compound; system; theory; remark; quadrupole coupling eQVzz/h of ¹⁰¹Ru [MHz]
GaN; Ru_i, charge +1, spin 1/2, about Cs symmetry, nucleus: Ru with 6 N at 2.21 to 2.50 Å and 6 Ga at 2.28 to 2.69 Å, part of the defect and with the most spin; DD-PBE0 on HSE06 geometries; "not checked against measurements; this charge is never the stable one"; -101